Simulation summary

At the TASK level, SrY2Si2 (P4mm) (remark: doubtful) shows an electron band mass of 1.37 m_e. At the LAK level, Zr2TiGeO8 (Cm) (at 20 GPa) (remark: doubtful) shows an electron band mass of 1.83 m_e. At the DFT (PBEsol) level, TiSiC2 (P3m1) (remark: doubtful) shows an electron band mass of 1.05 m_e. At the DFT (PBE) level, CdPbSTe (R3m) shows an electron band mass of 0.17 m_e. At the DFT (PBE) level, InAlO3 (C2/m) shows an electron band mass of 0.24 m_e. At the PBEsol+D3(BJ) level, ordered Mg0.5Cd0.5S0.5Se0.5 (P3m1) (uniaxial strain ∥ [11-20]: +3.6%) shows an electron band mass of 0.16 m_e. At the GFN1-xTB (tight binding) level, B2PN (P-4m2) (remark: doubtful) shows an electron band mass of 0.62 m_e. According to DFT (PBEsol), La3Au3As4 (I-43d) has an electron band mass of 0.32 m_e. At the DFT (PBE) level, a sheet of PtSe2 (-2.4% uniaxial strain in its plane, at right angles to a shortest lattice vector) (remark: doubtful) shows an electron band mass of 0.29 m_e. According to GLLB-SC, ordered Mg0.6Zn0.4O (C2/m) ((001) in-plane biaxial strain of +1.6%) has an electron band mass of 0.34 m_e. According to GFN1-xTB (tight binding), ordered W0.5Mo0.5SSe (Pm) has an electron band mass of 0.85 m_e. At the WC level, LaTaO4 (lanthanum tantalate) (P2/c) shows an electron band mass of 1.56 m_e.